DFT results

With HSE06, we obtain for Pca2₁ ZrO2 with 12.5% Yb on cation sites, compensated by vacancies on 3.12% of O sites (zero stress, single Zr28Yb4O62 SQS, single domain, axis 1 ∥ long axis, axis 3 ∥ P (fluorite reference)) (remark: not checked against measurements; the polar phase is strongly distorted) an elastic constant C44 of 55 GPa, an elastic constant C55 of 58 GPa and an elastic constant C66 of 91 GPa.
With r2SCAN+rVV10, we obtain for Pca2₁ Hf0.5Zr0.5O2 with 3.12% Gd on cation sites and 1.56% F on anion sites (zero stress, single Zr16Hf15GdO63F SQS, single domain, axis 1 ∥ long axis, axis 3 ∥ P (fluorite reference)) (remark: not checked against measurements) an elastic constant C44 of 91 GPa, an elastic constant C55 of 91 GPa and an elastic constant C66 of 129 GPa.
Calculations on polar orthorhombic (Pca21) HfO2 with Si on 3.12% of the cation sites (stress-free, one quasi-random Hf31SiO64 cell, single domain, axis 1 the long one and 3 along the polarization as counted from fluorite) with r2SCAN+rVV10 (remark: not checked against measurements) yield an elastic constant C44 of 87 GPa, an elastic constant C55 of 83 GPa and an elastic constant C66 of 120 GPa.
Calculations on polar orthorhombic (Pca21) HfO2 with Sr on 3.12% of the cation sites and compensating vacancies on 1.56% of the O sites ((111) film at -3% biaxial strain, one quasi-random Hf31SrO63 cell, single domain, axis 1 the long one and 3 along the polarization as counted from fluorite) with LDA (remark: not checked against measurements) yield an elastic constant C44 of 95 GPa, an elastic constant C55 of 103 GPa and an elastic constant C66 of 138 GPa.